Simulation summary

Formula & Case & Theory & Remark & Result \\
\hline
gas-phase reaction AlMe2(OiPr) → AlMe2(OH) + propene & - & ωB97M-V//PBE0-D3(BJ) & not checked against measurements & reaction enthalpy at 298 K 57.5 kJ/mol; reaction Gibbs free energy at 298 K and 1 bar 5 kJ/mol; reaction Gibbs free energy at 500 K and 1 bar -33 kJ/mol; reaction Gibbs free energy at 700 K and 1 bar -72 kJ/mol \\
gas-phase reaction Al(CH3CH(CH2)CH3)2(Me-amd) → Al(CH3CH(CH2)CH3)(Me-amd)(CH3) + CH3CHCH2 & Me-amd: N,N'-dimethylacetamidinate & optB88-vdW//PBE0-D3(BJ) & the same calculation in ωB97M-V missed its lab check & reaction enthalpy at 298 K 74.2 kJ/mol \\